Calculated properties

[HISS] Ti6PdPt in Pm-3, No. 200: atomic volume = 15.7 Å³/atom
[r²SCAN+rVV10] ZrTi2Ru in P4/mmm, No. 123: atomic volume = 17.0 Å³/atom
[PET-OMat-S (machine-learned potential)] ZrTi3S8 in R-3m, No. 166: atomic volume = 20.8 Å³/atom
[HSE06] Sr2ScNbO6 in C2/m: atomic volume = 13.1 Å³/atom
[LDA] Au2CdSiSe2STe in Cm, No. 8 (remark: doubtful: it relaxed to a cell whose proportions differ from the given one's by over 8%): atomic volume = 23.9 Å³/atom
[PBEsol] Rb4HCl3 in Cmmm, No. 65, at 6 GPa: atomic volume = 26.5 Å³/atom
[r2SCAN] PbSi4C in Imm2, No. 44: atomic volume = 19.3 Å³/atom
[PBEsol] Mg2ZrGeN4 in Pmn21: atomic volume = 12.8 Å³/atom